1. low quartz (SiO₂), (Zr_Si + S_O) complex, net spin 0 μB at charge 0 and 1 μB at charge -1: HSE (remark: such barriers missed their lab check, and real ones can be far lower) height of the crossing point above the initial-state minimum in the configuration coordinate diagram, electron capture at q = 0 0.04 eV, activation barrier for capture of an electron at charge 0, Marcus model 0.04 eV